We ran r2SCAN on monoclinic ZnY2Si2 (C2/m, no. 12) and found that its plasma frequency is 2.94 eV, its √⟨v_F²⟩ is 3.43 ×10⁵ m/s, its interconnect figure of merit ρλ is 22.0 ×10⁻¹⁶ Ω m², its ħω_p,min is 2.82 eV, its maximum plasma frequency is 3.07 eV and its resistivity–mean free path product along the best axis is 19.9 ×10⁻¹⁶ Ω m².
When monoclinic Y6As2Te3S (C2/m, no. 12) is calculated with r²SCAN+rVV10, the plasma frequency is 2.78 eV, the √⟨v_F²⟩ is 4.78 ×10⁵ m/s, the interconnect figure of merit ρλ is 32.4 ×10⁻¹⁶ Ω m², the ħω_p,min is 2.07 eV, the maximum plasma frequency is 3.24 eV and the resistivity–mean free path product along the best axis is 24.9 ×10⁻¹⁶ Ω m².
We ran r²SCAN+rVV10 on monoclinic PuInNa2Te4 (P2/m, no. 10) and found that its plasma frequency is 1.30 eV, its √⟨v_F²⟩ is 3.94 ×10⁵ m/s, its interconnect figure of merit ρλ is 122 ×10⁻¹⁶ Ω m², its ħω_p,min is 0.45 eV, its maximum plasma frequency is 1.76 eV and its resistivity–mean free path product along the best axis is 64.2 ×10⁻¹⁶ Ω m².
We ran r2SCAN on monoclinic Pt12Pd2B5 (C2/m, no. 12) and found that its plasma frequency is 3.66 eV, its √⟨v_F²⟩ is 3.77 ×10⁵ m/s, its interconnect figure of merit ρλ is 15.4 ×10⁻¹⁶ Ω m², its ħω_p,min is 2.59 eV, its maximum plasma frequency is 4.69 eV and its resistivity–mean free path product along the best axis is 10.3 ×10⁻¹⁶ Ω m².
We ran r2SCAN on trigonal Co2CaP2 (P-3m1, no. 164) and found that its plasma frequency is 4.46 eV, its √⟨v_F²⟩ is 4.12 ×10⁵ m/s, its interconnect figure of merit ρλ is 10.9 ×10⁻¹⁶ Ω m², its ħω_p,min is 2.56 eV, its maximum plasma frequency is 5.15 eV and its resistivity–mean free path product along the best axis is 8.50 ×10⁻¹⁶ Ω m².
We ran r2SCAN on tetragonal Ru5Nb2TaB2 (P4/mbm, no. 127) and found that its plasma frequency is 2.71 eV, its √⟨v_F²⟩ is 4.33 ×10⁵ m/s, its interconnect figure of merit ρλ is 32.0 ×10⁻¹⁶ Ω m², its ħω_p,min is 1.20 eV, its maximum plasma frequency is 4.37 eV and its resistivity–mean free path product along the best axis is 13.7 ×10⁻¹⁶ Ω m².
We ran r2SCAN on hexagonal V2CSe (P6_3/mmc, no. 194) and found that its plasma frequency is 3.11 eV, its √⟨v_F²⟩ is 2.69 ×10⁵ m/s, its interconnect figure of merit ρλ is 14.6 ×10⁻¹⁶ Ω m², its ħω_p,min is 2.17 eV, its maximum plasma frequency is 3.49 eV and its resistivity–mean free path product along the best axis is 11.2 ×10⁻¹⁶ Ω m².
When orthorhombic Ag7Pd5Ba (Imm2, no. 44) is calculated with r2SCAN, the plasma frequency is 3.77 eV, the √⟨v_F²⟩ is 5.60 ×10⁵ m/s, the interconnect figure of merit ρλ is 21.1 ×10⁻¹⁶ Ω m², the ħω_p,min is 3.46 eV, the maximum plasma frequency is 4.10 eV and the resistivity–mean free path product along the best axis is 17.3 ×10⁻¹⁶ Ω m².
We ran r2SCAN on Hf8C4ON3 (R-3m) and found that its plasma frequency is 5.30 eV, its √⟨v_F²⟩ is 7.59 ×10⁵ m/s, its interconnect figure of merit ρλ is 14.1 ×10⁻¹⁶ Ω m², its ħω_p,min is 4.75 eV, its maximum plasma frequency is 5.55 eV and its resistivity–mean free path product along the best axis is 12.8 ×10⁻¹⁶ Ω m².
When triclinic TiZr4Sc (P-1, no. 2) is calculated with r2SCAN, the plasma frequency is 2.17 eV, the √⟨v_F²⟩ is 2.29 ×10⁵ m/s, the interconnect figure of merit ρλ is 25.9 ×10⁻¹⁶ Ω m², the ħω_p,min is 2.03 eV, the maximum plasma frequency is 2.33 eV and the resistivity–mean free path product along the best axis is 22.6 ×10⁻¹⁶ Ω m².
We ran r2SCAN on hexagonal AlGa2Au6 (P-62m, no. 189) and found that its plasma frequency is 6.82 eV, its √⟨v_F²⟩ is 10.5 ×10⁵ m/s, its interconnect figure of merit ρλ is 11.8 ×10⁻¹⁶ Ω m², its ħω_p,min is 6.57 eV, its maximum plasma frequency is 7.29 eV and its resistivity–mean free path product along the best axis is 10.8 ×10⁻¹⁶ Ω m².
We ran r²SCAN+U on FeAlO4 (I41md) and found that its plasma frequency is 1.89 eV, its √⟨v_F²⟩ is 2.90 ×10⁵ m/s, its interconnect figure of merit ρλ is 42.9 ×10⁻¹⁶ Ω m², its ħω_p,min is 0.88 eV, its maximum plasma frequency is 2.23 eV and its resistivity–mean free path product along the best axis is 32.2 ×10⁻¹⁶ Ω m².
When orthorhombic Pd8Sc2P (Immm, no. 71) is calculated with r2SCAN, the plasma frequency is 3.18 eV, the √⟨v_F²⟩ is 4.19 ×10⁵ m/s, the interconnect figure of merit ρλ is 22.1 ×10⁻¹⁶ Ω m², the ħω_p,min is 2.47 eV, the maximum plasma frequency is 3.68 eV and the resistivity–mean free path product along the best axis is 16.6 ×10⁻¹⁶ Ω m².
We ran r²SCAN+rVV10 on orthorhombic ZrCuBa2S5 (Cmc2_1, no. 36) and found that its plasma frequency is 1.56 eV, its √⟨v_F²⟩ is 2.34 ×10⁵ m/s, its interconnect figure of merit ρλ is 50.0 ×10⁻¹⁶ Ω m², its ħω_p,min is 0.37 eV, its maximum plasma frequency is 2.36 eV and its resistivity–mean free path product along the best axis is 23.2 ×10⁻¹⁶ Ω m².
When tetragonal Pd2Rh5Mn (I4/mmm, no. 139) is calculated with r2SCAN, the plasma frequency is 4.47 eV, the √⟨v_F²⟩ is 2.83 ×10⁵ m/s, the interconnect figure of merit ρλ is 7.88 ×10⁻¹⁶ Ω m², the ħω_p,min is 3.54 eV, the maximum plasma frequency is 4.87 eV and the resistivity–mean free path product along the best axis is 6.92 ×10⁻¹⁶ Ω m².
When cubic PtEuSi (P2_13, no. 198) is calculated with r2SCAN, the plasma frequency is 2.23 eV, the √⟨v_F²⟩ is 3.12 ×10⁵ m/s, the interconnect figure of merit ρλ is 38.3 ×10⁻¹⁶ Ω m² and the spin polarization of the current is -46 %.